Calculated properties

[DFT-r2SCAN] IrSbS [Pca21]: least direct gap in r2SCAN, from whose bands the model starts = 1.81 eV
[DFT-r2SCAN] strontium gallium tantalate [#87]: least direct gap in r2SCAN, from whose bands the model starts = 4.61 eV